Formula, Space group, Method, Result
Rh2Zn5, R-3m, DFT (r2SCAN), Rh 4d PDOS at E_F (states/eV/Rh atom) 0.24; Zn 3d PDOS at E_F (states/eV/Zn atom) 0.007
Rb₂Sn₂S₅, No. 15, r2SCAN+rVV10, formation energy per atom -0.94 eV/atom
KMgCl₃ (potassium magnesium trichloride), No. 221, DFT (r2SCAN), average volume per atom 24.5 Å^3/atom
Fr₃Ag₃Bi₂, No. 166, r2SCAN+rVV10 shifted to the HSE06 gap, "theoretical excess of the optical onset over the energy gap 0.42 eV; direct absorption edge (α = 10 μm⁻¹) 2.11 eV; optical absorption coefficient for vertical transitions at a wavelength of 589 nm 9.4 per μm; ideal solar cell efficiency η (thickness L = 0.5 μm, direct absorption) 18.9 %"